Calculated properties

At the HSE06 on r²SCAN geometries level, a Ga atom (bonded to 4 O; 2.46 Å from the defect) at interstitial H (charge +1; as a hydroxyl; nearest metals Ga at 2.5 Å, Ga at 2.5 Å, Ga at 2.8 Å, Zn at 3.1 Å and Zn at 3.3 Å) in a-GaZnO (Ga:Zn = 5:1) (remark: such values missed their lab check; a learned potential made the glass) shows a quadrupole coupling C_Q of ⁷¹Ga of 20.3 MHz. According to HSE06 on r²SCAN geometries, an O atom (bonded to 1 In and 2 Ga; 2.67 Å from the defect) at two interstitial H from a split H2 (charge 0; as one H on metal and a hydroxyl; the metals nearest to either H are In at 1.7 Å, Ga at 2.5 Å, In at 2.7 Å, In at 2.8 Å and In at 3.0 Å) in amorphous In-Ga oxide (In:Ga = 2:1) (remark: such values missed their lab check; a learned potential made the glass) has a quadrupole coupling C_Q of ¹⁷O of 5.70 MHz. At the r²SCAN on HSE06 geometries level, Sc on Ga's site next to interstitial N in wurtzite GaN (space group P63mc) (charge +1, spin 1, about Cs symmetry, nucleus: Sc with 6 N at 2.03 to 2.64 Å, part of the defect, 2.12 Å from the atom with the most spin) (remark: transition-metal guests' couplings missed their lab check) shows an isotropic ⁴⁵Sc hyperfine coupling a of 23.2 MHz and an axial ⁴⁵Sc hyperfine coupling b (A∥ = a + 2b) of 3.02 MHz. According to r²SCAN+rVV10, the band of the scissor of OH2 bonded to Y (one mode per cell) at the reacting site after the step Y-O-H* + HfCl4 → Y-O-HfCl3* + HCl (earlier: YCp3 binds at O-H and loses Cp as CpH, then H2O replaces the grafted group's Cp with OH, releasing CpH (twice)) on hydroxylated α-cristobalite SiO$_2$(101) (single silanols, 4.9 OH/nm²) (A$_{cell}$ = 1.6 nm²) (remark: not checked against measurements; one OH had gained or lost an atom beforehand, which the equation doesn't show; the product may have lower forms) has an infrared intensity (per cell, field normal to the surface) of 21 km/mol. According to rev-vdW-DF2, the transition state for diffusion of F into the Si/Ti-terminated C54-TiSi2(131) surface (axes a < b < c, the most weakly bound atom of an adsorbed layer of 5.4 F atoms/nm² (4 per cell), with the others left on the surface, between its most stable site up to 2.15 Å deep and that 2.15 to 4.3 Å deep) (remark: the saddle leads to a state with a displaced host atom) has a largest displacement of a host atom (in the cell, from all its F atoms together) of 0.73 Å and a strain energy of the host lattice (in the cell, from all its F atoms together) of 2.35 eV. According to r²SCAN, an O atom (bonded to 2 In and 1 Zn; 3.78 Å from the defect) at interstitial H (charge -1; as a hydroxyl; nearest metals Zn at 2.3 Å, Ga at 2.5 Å, In at 2.7 Å, In at 3.0 Å and Ga at 3.1 Å) in a-In–Ga–Zn–O with cation ratio In:Ga:Zn = 2:3:1 (remark: such values missed their lab check; a learned potential made the glass; it may ionize in a larger cell; metals trap two of the electrons, and in HSE06 such forms are almost never as stable as charge +1; includes a lasting rearrangement of the glass) has a quadrupole coupling C_Q of ¹⁷O of 4.44 MHz and a field-gradient asymmetry η of 0.42. According to r²SCAN, Y-site Zr complexed with Y-site Al in cubic Y$_2$O$_3$ (space group Ia$\bar{3}$, #206) (most stable configuration of each charge state) (remark: its two charges lie on unlike sites or axes; not checked against measurements) has a transition level above valence band (+1/0) of 4.24 eV, a pressure coefficient of the transition level's height above the valence band (+1/0) of 12 meV/GPa and a pressure coefficient of the transition level's depth below the conduction band (+1/0) of 15 meV/GPa. At the PBEsol on r²SCAN geometries level, vacancy-mediated migration of Os in Al$_3$Sc (space group Pm$\bar{3}$m, #221) (occupying the Al lattice site, associated with a missing Al atom) (remark: not checked against measurements) shows a solute-vacancy binding energy (positive if they attract) of 0.03 eV. According to binary-encounter-Bethe (BEB) theory on G0W0 levels//ωB97X-D3(BJ), gaseous MoH2Cl3 (name: trichlorodihydridomolybdenum) (remark: not checked against measurements) has a total electron-impact ionization cross section at 70 eV of 16.2 Å², a total electron-impact ionization cross section at 100 eV of 15.6 Å², a total electron-impact ionization cross section at 200 eV of 12.1 Å², a total electron-impact ionization cross section at 500 eV of 6.96 Å² and a total electron-impact ionization cross section at 1000 eV of 4.18 Å². According to r²SCAN-D4//ωB97X-D3(BJ), TiCl$_3$F + HCl → TiCl$_4$ + HF (gas-phase protonolysis) (remark: the same calculation in ωB97M-V missed its lab check on transition metals' reaction enthalpies) has a reaction enthalpy at 298 K of 27.8 kJ/mol. According to r²SCAN on r²SCAN+rVV10 geometries, an F atom (in F3S; bonded to S, and to Zr of the surface; F-S 1.81 Å, F-surface Zr 2.29 Å) of reacted SF4 (split into F3S (on O and Zr) and F (on Zr)) on clean monoclinic ZrO$_2$($\bar{1}$11) surface (surface coverage 0.75 nm⁻²) (remark: other products may be lower) has a Bader charge of F (ground state) of -0.64 e, a Bader charge of F (with the core hole, counting its charge) of 0.02 e and an adsorbate's gain of Bader electrons with the core hole (which overstates the charge transfer) of 0.26. At the HSE level, interstitial O near the a-ZrO$_2$/a-SiO$_2$ interface (site in a-ZrO$_2$ at 0.8 Å from interface no. 1, bound to 2 O in the +2 state and to 3 Zr in the -2 state, Fermi energy at the a-ZrO$_2$ valence band edge, vs. O$_2$ molecules) (remark: one site in one model; not converged with the cell's size; its depth differs with its charge; not checked against measurements) shows a formation energy (charge +2) of -1.62 eV and a formation energy (charge -1) of 3.29 eV. At the LDA level, polar orthorhombic (Pca21) HfO2 with Sc on 6.25% of the cation sites and compensating vacancies on 1.56% of the O sites ((001) film at +2% biaxial strain, one quasi-random Hf30Sc2O63 cell, uniform polarization reversal through the tetragonal structure) (remark: not checked against measurements; the tetragonal structure is no minimum here, so the path may pass by others) shows a switching barrier of 57.1 meV per formula unit, an energy of the reversed state relative to the start, with the dopants left in place of 5.4 meV per formula unit and a spontaneous polarization (half the charge switched along c) of 47.5 μC/cm². According to ωB97M-V/C-PCM//B3LYP-D4, the Si etch reaction in which HF$_2$⁻(aq) accompanied by NH$_4$⁺(aq) cleaves the Si-Si bond of the model cluster SiH$_2$(OH)-SiH$_3$ (associative reaction path, 1 M etchant as a preformed complex, 3 added explicit waters) (remark: this method missed its lab check; rough, as its top isn't a saddle) has a Gibbs energy barrier at 25 °C (largest rise from the reactants or any minimum reached first) of 79.5 kJ/mol and a log10 of the Eyring rate per bond in s⁻¹ (25 °C, 1 mol/L of preassociated etchant) of -1.1. At the DD-PBE0 on HSE06 geometries level, Se on Si's site next to interstitial O in diamond cubic Si (space group Fd-3m) (charge +1, spin 1/2, about Cs symmetry, nucleus: Se with 4 Si at 2.43 to 2.59 Å, part of the defect, 2.59 Å from the atom with the most spin) (remark: probably depends on the cell's size; the isotropic part lacks core polarization) shows an isotropic ⁷⁷Se hyperfine coupling a of 1392 MHz and an axial ⁷⁷Se hyperfine coupling b (A∥ = a + 2b) of -7.00 MHz. According to r²SCAN ΔSCF on r²SCAN+rVV10 geometries, an N atom (in C4H13N2OSn; bonded to 2 C and Sn, and to Ga of the surface) of the adsorbed product of the step O-Sn(NMe2)3* + H2O → O-Sn(NMe2)2(OH)* + HNMe2 (earlier: Sn(NMe2)4 binds at O-H and loses NMe2 as HNMe2) on hydroxyl-covered β-Ga$_2$O$_3$(010) slab with 5.8 terminal and 5.8 bridging OH per nm² of surface (surface coverage 0.73 nm⁻²) (remark: its lab check passed, but had no case like this; the product may have lower forms) has a core-level N 1s binding energy (from the vacuum level of the adsorbate-free surface, calibrated to one measured line) of 403.80 eV. At the r²SCAN on r²SCAN+rVV10 geometries level, a C atom (in C4H10Ga; bonded to 3 H and C; 2.0 Å above the adsorbate-free surface's top heavy atom) of the adsorbed product of the step O-H* + GaEt3 → O-GaEt2* + C2H6 on hydroxylated ($\bar{1}$11) surface of monoclinic HfO$_2$ with 2.3 terminal and 2.3 bridging OH groups per nm² (surface coverage 0.76 nm⁻²) (remark: the product may have lower forms) shows a Bader charge of C (ground state) of 0.12 e, a Bader charge of C (with the core hole, counting its charge) of -1.07 e and an adsorbate's gain of Bader electrons with the core hole (which overstates the charge transfer) of 0.10. At the r²SCAN level, cleavage along a (111) plane doped with Ag at Cu sites in Cu (space group Fm$\bar{3}$m, #225) (Ag coverage 6.03 atoms nm⁻² or 1 per 3 primitive 1×1 cells, no net cell charge, cleavage through a 2.06 Å interlayer gap) shows a traction (at a rigid opening of 0.25 Å) of 16.1 GPa, a traction (at a rigid opening of 0.45 Å) of 19.0 GPa, a traction (at a rigid opening of 0.65 Å) of 18.2 GPa, a traction (at a rigid opening of 0.9 Å) of 15.4 GPa, a traction (at a rigid opening of 1.4 Å) of 9.12 GPa and a traction (at a rigid opening of 2.2 Å) of 3.47 GPa. According to LC-ωPBE-D3(BJ)/SMD//B3LYP-D4, the aqueous cleavage of the Ti-N bond of TiF3-NHTi(OH)3 (a cluster model of the oxidised surface of a nitride of Ti) by OH⁻ (3 further explicit waters, etchant at 1 mol/L, hydrolysis) (remark: this method missed its lab check; rough, as its top isn't a saddle; the metal has fewer neighbors than in many solids, so may react far more easily than its film; the metal may hold too few waters; ωB97M-V's barriers on metals are below measured ones; forms with a further bridge, which can be much lower, were left out) has a Gibbs energy barrier at 25 °C (largest rise from the reactants or any minimum reached first) of 25.9 kJ/mol and a log10 of the Eyring rate per bond in s⁻¹ (25 °C, 1 mol/L of etchant) of 8.3. At the r²SCAN level, interstitial H in amorphous In-Sn-Zn oxide (In:Sn:Zn = 4:1:1) (150-atom sample no. 5) (remark: a learned potential made the glass; the activation energy is too high, to judge by measurements on In-Ga-Zn oxides) shows a long-range migration barrier from the deepest site (charge +1) of 1.36 eV. According to r²SCAN+rVV10, the etch step *Al + *NH2 + HCl(g) → *Al-Cl + NH3(g) (HCl turning NH2 into NH3; once the site has reacted with 1 HCl) on AlN(10$\bar{1}$0) surface with one terminal Al-F bond per top-layer Al and one terminal N-H bond per top-layer N (0.93 nm² slab model) (remark: not checked against measurements; a higher saddle may lie on the way; includes the relief of any strain from the step before; the saddle covers only a later part of the step) has an activation barrier (from the adsorbed state) of 2.33 eV and a transition-state energy (relative to the separated reactants) of 1.94 eV. At the B3LYP-D4/C-PCM level, the first intermediate in the aqueous cleavage of the Si-N bond of Si(OH)F2-NHSiH3 (a cluster model of silicon nitride) by HF2⁻ with NH4⁺ (3 further explicit waters, etchant at 1 mol/L, its parts already together, associative path; at this point: adduct) shows a Si-N distance (bond to the leaving group) of 1.747 Å. At the r²SCAN level, P_Ga substitutional defect at a 30° Shockley partial with Ga core in GaAs (space group F$\bar{4}$3m, #216) (Burgers vector 1/6⟨112⟩, line along ⟨110⟩, glide plane (111), core structure: glide set, with its core atoms paired along the line, one defect per 16.0 Å of line) (remark: this method missed its lab check in Si) shows a binding energy to the dislocation (positive if they attract, charge 0) of 1.42 eV. According to PBEsol on HSE06 geometries, P on Si's site next to a vacancy of Si in 3C-SiC (space group F-43m) (3C polytype, charge -1, spin 1, about Cs symmetry, nucleus: Si with 4 C at 1.83 to 1.91 Å, 3.66 Å from the atom with the most spin, mean of 2 alike) has a net spin on the atom (in its Voronoi cell) of 0.014 electrons. At the HSE level, C_O-H complex near the a-Al$_2$O$_3$/a-InGa$_3$Zn$_2$O$_8$ interface (a-InGa$_3$Zn$_2$O$_8$ side of interface 1, d = 1.0 Å) (remark: one site in one model; includes a wider rearrangement of the stack; the passivant doesn't stay bonded at the defect; not checked against measurements) shows a binding energy (positive if bound) relative to a free H atom (charge +1 before and after) of 2.80 eV. According to ωB97M-V//ωB97X-D3(BJ), the product complex of the gas-phase protolysis NbCp(CO)4 + HCOOH → Nb(HCOO)(CO)4 + CpH (singlet) (remark: not checked against measurements) has an enthalpy at 298 K relative to the separated reactants of 85.0 kJ/mol. According to RPBE//rev-vdW-DF2, SiCl$_4$* → SiCl$_3$* + Cl* on F-precovered, Si-terminated TaSi$_2$(10$\bar{1}$2) (15.7 F/nm²) (lateral cell area: 1.53 nm²) (remark: the layer has a lower arrangement that the search missed; the barrier may be far too high, as the path may not begin at the reactant's lowest pose; the surface itself rearranges; counts from the reactant's rearranged layer; the top may be too high, as its layer is in a higher form than the reactant's; the search may have missed a lower arrangement of the layer; may include a further rebuilding of the surface) has an energy of the transition state relative to the gas-phase reactant of 3.19 eV. At the HISS level, interstitial H near the interface of GeO2 on Ge(001) (5.0 Å into the amorphous GeO2 from interface 1, bonded to 1 O at charge +1, bonded to 1 O at charge -1) (remark: one site in one model; a metastable level in HSE06; includes a wider rearrangement of the stack; the H stays a proton, with its electrons on the stack's own atoms; not converged with the cell's size; the same calculation in HSE06 missed its lab check) shows a transition level above valence band of Ge (0/-1) of 0.66 eV. According to HSE06 ΔSCF on r²SCAN geometries, a Zn atom (with a share of the trapped electrons; neighbours O at 1.91, 1.99 and 1.99 Å; nearest metal In at 2.62 Å; 4.74 Å from the defect) at interstitial H (charge -1; as a hydroxyl; nearest metals Zn at 2.3 Å, Zn at 2.5 Å, Zn at 2.7 Å, In at 2.7 Å and In at 2.7 Å) in a-InZnO (In:Zn = 1:3) (remark: not checked against measurements; a learned potential made the glass; it may ionize in a larger cell; metals trap two of the electrons, and in HSE06 such forms are almost never as stable as charge +1; without the cell's charged background, about 0.2 eV higher per unit of positive charge) has a core-level Zn 2p binding-energy shift (relative to its element's mean in the defect-free film) of -0.02 eV. According to HSE, Mn on Si's site in HfSiO4 (space group I41/amd) (remark: less sure for a partly filled d or f shell; a charge may not be stable; the host's gap may be too narrow; this method missed its lab check) has a transition level above valence band (+2/+1) of 0.10 eV and a transition level below conduction band (+2/+1) of 7.15 eV. At the optB88-vdW//rev-vdW-DF2 level, the reaction Al(C2H5)3* → Al(C2H5)2* + C2H5* on Al/Co-terminated CoAl(110) precovered with 4.4 C2H5 per nm² (0.91 nm² cell) (remark: the same calculation in rev-vdW-DF2 missed its lab check on clean surfaces' barriers; the layer rearranges into a higher form than its reference, and a lower one may exist; getting through the layer probably has a higher barrier) shows an energy of the transition state relative to the gas-phase reactant of -0.31 eV. At the r²SCAN level, Hf-site Si in HfZrO$_4$ (space group Pc, #7) (net spin moment: 0 μB for charge 0, 1 μB for charge -1, metastable defect configuration for charge 0) shows a mass-weighted displacement ΔQ between the charge states (0/-1) of 4.85 amu^½ Å and a largest displacement of an atom between the charge states (0/-1) of 0.45 Å.